{"compound": "Cs2LuGaO4(001) slab", "space_group": "P1", "method": "DFT (r2SCAN)", "remark": "may be polar", "specific surface energy [J m⁻²]": 0.73}
{"compound": "Hf3TeSe5(0001) slab", "space_group": "P31m", "method": "r2SCAN+rVV10", "specific surface energy [J m⁻²]": 0.15}
{"compound": "HfAlB4(0001) slab", "space_group": "P6/mmm", "method": "DFT (r2SCAN)", "specific surface energy [J m⁻²]": 1.41}
{"compound": "YTe2(111) slab", "space_group": "P4/nmm", "method": "r2SCAN+rVV10", "specific surface energy [J m⁻²]": 0.45}
{"compound": "lead zirconate(11-26) slab", "space_group": "R3m", "method": "DFT (r2SCAN)", "specific surface energy [J m⁻²]": 1.08}
{"compound": "fluorite-type platinum dialuminide(111) slab", "space_group": "Fm-3m", "method": "DFT (r2SCAN)", "specific surface energy [J m⁻²]": 1.29}
{"compound": "Rb5Cu5O8(O2)2(11-1) slab", "space_group": "C2/m", "method": "r2SCAN+U", "specific surface energy [J m⁻²]": 0.19}
{"compound": "L12 Pt3Ga(211) slab", "method": "DFT (r2SCAN)", "specific surface energy [J m⁻²]": 1.80}